DFT results

Within rev-vdW-DF2, the reaction N2H4* → 2 NH2* on Ir(111) precovered with 1.9 (MeCp) per nm² (1.61 nm² cell) (remark: this method missed its lab check on clean surfaces' barriers; any barrier to entering the layer is left out) is found to have an energy of the transition state relative to the gas-phase reactant of -0.94 eV.
Within RPBE//rev-vdW-DF2, the reaction NH3* → NH2* + H* on Rh(111) precovered with 1.3 acac per nm² (1.57 nm² cell, acac: acetylacetonate) (remark: any barrier to entering the layer is left out) is found to have an energy of the transition state relative to the gas-phase reactant of 0.86 eV.
Within r²SCAN+rVV10//rev-vdW-DF2, Si2H6(ads) → SiH3SiH2(ads) + H(ads) on MoSi2(112) (tetragonal, Si termination, O precoverage 12.1 nm⁻²) (1.24 nm² cell) (remark: the same calculation in rev-vdW-DF2 missed its lab check on clean surfaces' barriers; the layer has a lower arrangement that the search missed; the surface itself rearranges; may include a further rebuilding of the surface) is found to have an energy of the transition state relative to the gas-phase reactant of 0.48 eV.
Within RPBE//rev-vdW-DF2, the bond-breaking step H2O* → OH* + H* on fluorine-precovered molybdenum (110), 10.7 F nm⁻² (1.12 nm² cell) (remark: the layer has a lower arrangement that the search missed; the barrier may be too high, as the path starts above the reactants' lowest state; any barrier to entering the layer is left out) is found to have an energy of the transition state relative to the gas-phase reactant of 0.60 eV.
Within rev-vdW-DF2, CH3NH2(ads) → CH2NH2(ads) + H(ads) on Al-terminated RuAl(100) (remark: this method missed its lab check) is found to have an energy of the transition state relative to the gas-phase reactant of 0.36 eV.
C2H2* dissociation to 2 CH* on the Si/Ti termination of Ti5Si3(0001) was studied in rev-vdW-DF2 (remark: this method missed its lab check; the saddle has no imaginary mode on a rigid slab; the program warned about an electronic state; the barrier may be too low, as DFT didn't follow the whole path), where its energy of the transition state relative to the gas-phase reactant equals -2.52 eV.
the bond-breaking step HCN* → CH* + N* on fluorine-precovered ruthenium (0001), 7.9 F nm⁻² (1.02 nm² cell) was studied in rev-vdW-DF2 (remark: this method missed its lab check on clean surfaces' barriers; the layer rearranges into a higher form than its reference, and a lower one may exist; the barrier may be too low, as DFT didn't follow the whole path; any barrier to entering the layer is left out), where its energy of the transition state relative to the gas-phase reactant equals -0.38 eV.
Within optB88-vdW//rev-vdW-DF2, the reaction AlH3(N(CH3)3)* → AlH2(N(CH3)3)* + H* on Al/Ni-terminated NiAl(110) precovered with 22.4 Ni per nm² (0.94 nm² cell) (remark: the same calculation in rev-vdW-DF2 missed its lab check on clean surfaces' barriers) is found to have an energy of the transition state relative to the gas-phase reactant of -2.96 eV and an energy of the transition state less that on the clean surface, both relative to the gas of -1.25 eV.
Within optB88-vdW//rev-vdW-DF2, AlH(CH3)Cl* → AlHCl* + CH3* on Al/Ir-terminated IrAl(110) (remark: the same calculation in rev-vdW-DF2 missed its lab check) is found to have an energy of the transition state relative to the gas-phase reactant of -2.12 eV.
the reaction Ti(CH3)2Cp2* → Ti(cyclo[CCHCHCHCH])(CH3)2(Cp)* + H* on Si-terminated C54-TiSi2(111) precovered with 17.6 Ti per nm² (1.82 nm² cell) was studied in optB88-vdW//rev-vdW-DF2 (remark: the same calculation in rev-vdW-DF2 missed its lab check on clean surfaces' barriers; the program warned about an electronic state; the barrier may be too low, as DFT didn't follow the whole path), where its energy of the transition state relative to the gas-phase reactant equals -2.73 eV.
Within RPBE//rev-vdW-DF2, the reaction Cu(P(CH3)3)(acac)* → Cu(P(CH3)3)* + acac* on Al-terminated θ-CuAl2(001) (acac: acetylacetonate) (remark: the barrier may be too low, as DFT didn't follow the whole path) is found to have an energy of the transition state relative to the gas-phase reactant of -1.59 eV.
Within RPBE//rev-vdW-DF2, the reaction Si3H8* → SiH3SiH2* + SiH3* on Ru/Si-terminated CsCl-type RuSi(110) (remark: the barrier may be too low, as DFT didn't follow the whole path; it probably has a faster way to split) is found to have an energy of the transition state relative to the gas-phase reactant of -1.23 eV.
Within r²SCAN+rVV10//rev-vdW-DF2, the dissociation of SiCl3N(C(CH3)(NCH(CH3)2))(CH(CH3)2)* into SiCl2N(C(CH3)(NCH(CH3)2))(CH(CH3)2)* and Cl* on Ni/Si-terminated NiSi(111) (remark: the same calculation in rev-vdW-DF2 missed its lab check) is found to have an energy of the transition state relative to the gas-phase reactant of -0.65 eV.
Within rev-vdW-DF2, the reaction Al(EtCp)I2* → AlI2* + (EtCp)* on Al/Co-terminated CoAl(110) (remark: this method missed its lab check; the program warned about an electronic state; the barrier may be far too high, as the path may not begin at the reactant's lowest pose) is found to have an energy of the transition state relative to the gas-phase reactant of -2.78 eV.
the reaction CH3CH2CH3* → CH3CH2CH2* + H* on Co(0001) was studied in RPBE//rev-vdW-DF2, where its energy of the transition state relative to the gas-phase reactant equals 1.44 eV.
Within r²SCAN+rVV10//rev-vdW-DF2, the reaction CoCp2* → Co(cyclo[CCHCHCHCH])(Cp)* + H* on Co/Si-terminated CoSi(100) precovered with 20.5 Co per nm² (1.56 nm² cell) (remark: the same calculation in rev-vdW-DF2 missed its lab check on clean surfaces' barriers; the energy of spin polarization is rev-vdW-DF2's; the slab's lower magnetic state isn't used) is found to have an energy of the transition state relative to the gas-phase reactant of -1.78 eV.